Simulation summary

Si: the Si(001) surface with 1 B, 2 P and 2 H added, and 2 Si removed, structure 28fdd9
functional: PBEsol
net change in energy since the start: -0.34 eV